DFT results

Calculations on SiTi2 [I4/mcm, #140] with PBEsol yield a formation energy from the elements of -0.74 eV per atom.

With PBEsol, we obtain for FrO2Sc [I-42d, #122] a formation energy from the elements of -2.70 eV per atom.

Calculations on NbSiTa2 [Ama2, #40] with optB88-vdW yield a formation energy from the elements of -0.23 eV per atom.

Calculations on Cu3NiZr4 [P4/mmm, #123] with PBEsol yield a formation energy from the elements of -0.18 eV per atom.

Calculations on RhSi2Ti2 [P4/mbm, #127] with r2SCAN yield a formation energy from the elements of -0.94 eV per atom.

With r2SCAN, we obtain for C2N2TaTi3 [P4/mmm, #123] a formation energy from the elements of -1.43 eV per atom.

With r2SCAN, we obtain for La2BiSb [P4/mmm] a formation energy from the elements of -1.42 eV per atom.

With LDA, we obtain for Pb3Bi2Se6 [R-3m] a formation energy from the elements of -0.47 eV per atom.